Calculations on an N atom (in C7H13N2Zr; bonded to 2 H and Zr; accepting an H bond from O) of the adsorbed product of the step O-Zr(C5H5)(NMe2)2* + NH3 → O-Zr(C5H5)(NH2)(NMe2)* + HNMe2 (earlier: ZrCp(NMe2)3 binds at O-H and loses NMe2 as HNMe2) on (101)-oriented α-cristobalite SiO2 with a single-silanol surface concentration of 4.9 × 10¹⁴ cm⁻² (0.61 nm⁻² coverage) with r²SCAN on r²SCAN+rVV10 geometries (remark: the product may have lower forms) yield a Bader charge of N (ground state) of -1.42 e, a Bader charge of N (with the core hole, counting its charge) of -1.30 e and an adsorbate's gain of Bader electrons with the core hole (which overstates the charge transfer) of 0.15.

With r²SCAN on r²SCAN+rVV10 geometries, we obtain for a surface N atom (bonded to 2 H and Si, and to Al of the adsorbate; level with the adsorbate-free surface's top heavy atom; one of 2 alike) beside the adsorbed product of the step N-AlMe(OiPr)* + NH3 → N-Al(NH2)(OiPr)* + CH4 (earlier: AlMe2(OiPr) monomer binds at N-H and loses Me as CH4) on (0001)-oriented β-Si3N4 with surface concentrations of 6.0 × 10¹⁴ NH2/cm² and 6.0 × 10¹⁴ NH/cm² (0.67 nm⁻² coverage) (remark: the product may have lower forms) a Bader charge of N (ground state) of -1.69 e, a Bader charge of N (with the core hole, counting its charge) of -1.46 e and a range of the initial-state N 1s shifts over the like atoms (highest less lowest) of 0.24 eV.

Calculations on a nearest-neighbor N(O)–Sn(Hf) pair in monoclinic HfO2 (charge -1, on the O site with 4 Hf at 2.14 to 2.25 Å, atom: N with 1 Sn at 2.06 Å, 3 Hf at 2.15 to 2.21 Å and 1 O at 2.57 Å, part of the defect) with r²SCAN yield a Bader charge of N (ground state) of -1.64 e.

Calculations on a nearest-neighbor P(N)–F(i) pair in GaN (in the q = +1 charge state) with r²SCAN yield a Bader charge of N (one atom 3.3 Å from the defect's centre) of -1.61 e, a Bader charge of N (mean over 2 atoms 3.5 Å from the defect's centre) of -1.60 e, a Bader charge of Ga (one atom 3.6 Å from the defect's centre) of 1.61 e, a Bader charge of N (one atom 3.7 Å from the defect's centre) of -1.57 e and a Bader charge of N (one atom 4.9 Å from the defect's centre) of -1.66 e.

Calculations on a nearest-neighbor N(i)–N(i) pair in AlN (charge -2, atom: N with 1 N at 1.52 Å and 4 Al at 1.77 to 2.11 Å, part of the defect) with r²SCAN yield a Bader charge of N (ground state) of -1.59 e and a change in the Bader charge of N (from the perfect crystal) of 0.81 e.

Calculations on a nearest-neighbor F(O)–P(Si) pair in sinoite (Si2N2O) (in the q = -2 charge state) with r²SCAN yield a Bader charge of N (one atom 4.4 Å from the defect's centre) of -2.31 e.

With r²SCAN on r²SCAN+rVV10 geometries, we obtain for an N atom (in C6H14NSi; bonded to 2 C and Si) of reacted SiH3(NiPr2) (split into C6H14NSi (on Ru) and 3 × H (on Ru)) on pristine ruthenium (0001) substrate (0.99 nm⁻² coverage) (remark: other products may be lower) a Bader charge of N (ground state) of -1.56 e, a Bader charge of N (with the core hole, counting its charge) of -1.35 e and an adsorbate's gain of Bader electrons with the core hole (which overstates the charge transfer) of 0.78.

With r²SCAN on r²SCAN+rVV10 geometries, we obtain for a surface N atom (bonded to H and 5 Ti; level with the adsorbate-free surface's top heavy atom) beside reacted CF3COOH (split into C2F3O2 (on Ti) and H (on N)) on bare (100) face of TiN (0.86 nm⁻² coverage) (remark: other products may be lower) a Bader charge of N (ground state) of -1.70 e and a Bader charge of N (with the core hole, counting its charge) of -1.47 e.

Calculations on an N atom (in C8H24N4Ta; bonded to 2 C and Ta; N-C 1.45 to 1.46 Å, N-Ta 2.01 Å) of reacted Ta(NMe2)5 (split into C8H24N4Ta (on Al and Ru), C2H5N (on Al and Ru) and H (on Ru)) on bare (110) face of RuAl (1.00 nm⁻² coverage) with r²SCAN on r²SCAN+rVV10 geometries (remark: other products may be lower) yield a Bader charge of N (ground state) of -1.24 e, a Bader charge of N (with the core hole, counting its charge) of -1.18 e and an adsorbate's gain of Bader electrons with the core hole (which overstates the charge transfer) of 0.78.